We ran TASK on Sr3GeN3 (R-3, No. 148) and found that its theoretical min. direct gap minus Eg (TASK mGGA) is 0.46 eV. We ran DFT-r2SCAN on W3Al2Si4 (C2, No. 5) and found that its ΔEf is -0.27 eV per atom. When Sr2HfO4 (P4_2/ncm, No. 138) is calculated with DFT-r2SCAN, the B0 is 129 GPa. We ran DFT-r2SCAN on CaUPt2Ge2 (Imm2, No. 44) and found that its largest atomic magnetic moment is 2.20 μ_B, its μ_0M_s is 0.00 T, its magnitude of the spin polarization at the Fermi level is 0.00 % and its magnetic energy difference ΔE = E_other − EFM (lowest-energy other order) is -25 meV per magnetic atom. When Sc10Tl4O3 (I4/mmm, No. 139) is calculated with DFT-r2SCAN, the density ρ is 6.88 g cm⁻³, the formation energy with respect to competing phases is 6 meV atom⁻¹, the cohesive energy per atom is 4.75 eV per atom and the total density of states (TDOS) at EF is 0.64 per eV per atom. We ran r2SCAN with the gap of HSE06, with independent particles on alpha-quartz silicon(IV) oxide and found that its maximum principal long-wavelength index of refraction is 1.52 and its single-oscillator energy E0 is 15.3 eV. We ran r2SCAN+rVV10 on HgSbAs (R3m, No. 160) and found that its theoretical bandgap is 0.00 eV. We ran r2SCAN with independent particles and HSE06's gap, at long wavelengths on SrCaCd2O4 (Cmmm, No. 65) and found that its zero-frequency birefringence at the independent-particle level is 0.016 and its independent-particle refractive index in the long-wavelength limit is 2.11.